LAK on r2SCAN geometries gives a Ga atom (bonded to 4 O; 3.89 Å from the defect) at interstitial H (charge -1; as H on metal; nearest metals Ga at 1.5 Å, Zn at 2.1 Å, Ga at 2.5 Å, Ga at 2.8 Å and Ga at 2.9 Å) in amorphous oxide of Ga and Zn in the atomic ratio 5:1 (remark: such values missed their lab check; a learned potential made the glass; usually not the lowest form at this charge; the sign means little, as η is near 1) a ⁷¹Ga NMR quadrupolar coupling parameter C_Q of 21.1 MHz. r2SCAN ΔSCF on r2SCAN+rVV10 geometries predicts that a Cl atom (bonded to Ta of the surface) of reacted SiH2Cl2 (split into ClH2Si (on O) and Cl (on Ta)) on amorphous Ta2O5 with 4.7 OH per nm² (coverage 0.79 per nm²) (remark: not checked against measurements; one small patch, and a learned potential made the glass; the surface is metastable, as it has a lower form; other products may be lower) has a Cl 2p3/2 binding energy shift relative to Cl bonded to Si in gas-phase SiH2Cl2 of -3.87 eV, an initial-state contribution to the Cl 2p3/2 core-level shift relative to Cl bonded to Si in gas-phase SiH2Cl2 of -2.17 eV and a final-state contribution to the Cl 2p3/2 core-level shift relative to Cl bonded to Si in gas-phase SiH2Cl2 of -1.70 eV. r2SCAN gives He bound to the Al vacancy in IrAl intermetallic (#221) (He with 8 Ir and 6 Al neighbors) (remark: the real crystal is probably full of vacancies, unlike this ideal one) a shortest He-Ir interatomic distance of 2.63 Å, a shortest He-Al interatomic distance of 2.93 Å and an off-centre distance of helium from the closest ideal aluminum site (vacated) of 0.00 Å. LAK on r2SCAN geometries gives an O atom (bonded to 1 Ga and 3 Zn; 2.71 Å from the defect) at an O vacancy holding one H (charge +1; as H on metal; the missing O was bonded to 1 In, 1 Ga and 2 Zn; nearest metals In at 2.0 Å, Zn at 2.1 Å, Zn at 2.3 Å, Ga at 2.5 Å and In at 3.6 Å) in amorphous 3:2:1 indium-gallium-zinc oxide (remark: such values missed their lab check; a learned potential made the glass; includes a lasting rearrangement of the glass) a ¹⁷O quadrupolar coupling constant C_Q of -2.32 MHz. r2SCAN-D4//ωB97X-D3(BJ) predicts that the complex of TaHBr4 with GeH3Br formed when TaBr5 and GeH4 exchange ligands in the gas phase (spin singlet) (remark: not checked against measurements) has a 298 K enthalpy referenced to the isolated reactants of 31.1 kJ mol⁻¹. r2SCAN+rVV10 predicts that an adsorbed ruthenium cluster of 4 atoms on clean monoclinic WO3(001) (not reacted with the substrate) (remark: this method missed its lab check; the flat form isn't level) has a total energy difference, heaped or upright configuration minus flat-lying configuration of 1.03 eV. DD-PBE0 on HSE06 geometries gives Ga on Al's site next to Ti on Al's site in wurtzite AlN (P63mc) (charge 0, spin 1/2, about C1 symmetry, nucleus: Al with 4 N at 1.88 to 1.90 Å, 3.0 Å from the atom with the most spin) (remark: the isotropic part lacks core polarization) an isotropic ²⁷Al HFCC of 9.64 MHz and an axial part b of the aluminum-27 hyperfine interaction (A∥ = A_iso + 2b) of 0.65 MHz. HSE06 on r2SCAN+rVV10 geometries predicts that wurtzite GaN with Li on 12.5% of the cation sites and Ti on 25% of the cation sites (stress-free, one quasi-random Ga30Ti12Li6N48 cell, uniform polarization reversal through the layered hexagonal structure) (remark: not checked against measurements) has a ferroelectric switching barrier of 180.5 meV per formula unit. a mean-field microkinetic model on RPBE//rev-vdW-DF2 (worse than guessing on published processes) predicts that thermal ALD of W on W(110) from WH2Cp2, then O2 (doses: 10 Pa for 2 s then 100 Pa for 10 s, with 5 s purges) (remark: this model missed its lab check; the growth of metal is probably false, as such processes give oxides; the precursor already loosens a ligand as it lands; the model has no sink for the precursor's carbon, so any that stays limits growth; saturation is unsure, as dense layers rebuild the surface) has a T_min of the ALD window (scan range 50–400 °C) of 325 °C. rev-vdW-DF2 gives cyclo[CH(CH2CH3)CH2CH2CH2CH2] adsorbate on the Al-terminated (10-11) surface of Ni2Al3 (remark: this method missed its lab check) an E_ads (negative if bound) of -0.58 eV and an E_form using CH4 gas and H2 gas as references of 4.05 eV. r2SCAN gives an extra F atom in amorphous Ti35Al15N50 (mean over cells, at the most stable site) (remark: a most stable site has a host atom moved to another place, and a lower one may have been missed; a learned potential made the glass) a coordination of F of 2.3. HSE06 on r2SCAN geometries gives an O atom (bonded to 1 Ga and 3 Zn at 1.97 to 2.00 Å) in amorphous oxide of Ga and Zn in the atomic ratio 1:2 (melt-quench model no. 6, without defects) (remark: such values missed their lab check; a learned potential made the glass) a ¹⁷O quadrupolar coupling constant C_Q of -2.03 MHz. r2SCAN on HSE06 geometries predicts that S substituting for O complexed with a Hf-site vacancy in m-hafnium(IV) oxide (charge -1, spin 1/2, on the O site with 3 Hf at a mean 2.08 Å, about C1 symmetry, nucleus: O with 3 Hf at 2.03 to 2.18 Å, 5.01 Å from the atom with the most spin) (remark: this charge is never the stable one) has a Voronoi atomic spin population ρ of 0.011 electrons. RPBE//r2SCAN+rVV10 predicts that the ligand transfer F* + Si(CH3)3(NMe2) → NMe2* + SiF(CH3)3, which hands NMe2 to a top Al atom (originally bonded to 6 F) on 6-coordinate surface site on α-AlF3(01-12) (1.92 nm² supercell) (remark: not checked against measurements) has an initial-state adsorption energy E_ads (negative values indicate binding) of 0.55 eV, a ΔE_rxn (separated reactants → separated products) of 0.62 eV, an energy of the adsorbed product state with respect to the separated reactants of 0.25 eV, a product desorption energy of 0.37 eV and a reaction energy with the surface in its lowest-energy configuration found, separated reactants to separated products of 0.52 eV. PBEsol gives randomly placed Ir atoms on Cu sites in CuAl2 (I4/mcm) (11.9 per 100 lattice sites, or 36% of the Cu sites) a typical Ir–Ir nearest-neighbor distance of 3.75 Å, a typical distance d(Ir–Cu) to the closest Cu atom of 2.50 Å, a typical distance d(Ir–Al) to the closest Al atom of 2.52 Å, a typical Cu–Cu nearest-neighbor distance of 2.38 Å, a typical distance d(Cu–Al) to the closest Al atom of 2.53 Å and a typical Al–Al nearest-neighbor distance of 2.74 Å. r2SCAN ΔSCF predicts that an O atom (neighbours Ga at 1.94 Å (which has 3 O), Zn at 2.03 Å (4 O), In at 2.19 Å (5 O), In at 2.25 Å (6 O); 3.37 Å from the defect) at an O vacancy holding one H (charge -1; as H on metal; the missing O was bonded to 1 In, 1 Ga and 2 Zn; nearest metals Zn at 1.6 Å, Ga at 1.7 Å, Zn at 2.0 Å, In at 2.6 Å and Zn at 3.2 Å) in amorphous 4:2:3 indium-gallium-zinc oxide (remark: not checked against measurements; a learned potential made the glass; it may ionize in a larger cell; metals trap two of the electrons, and in HSE06 such forms are almost never as stable as charge +1; without the cell's charged background, about 0.2 eV higher per unit of positive charge) has an O 1s XPS binding energy shift vs. the mean over O atoms in the defect-free film of 0.12 eV.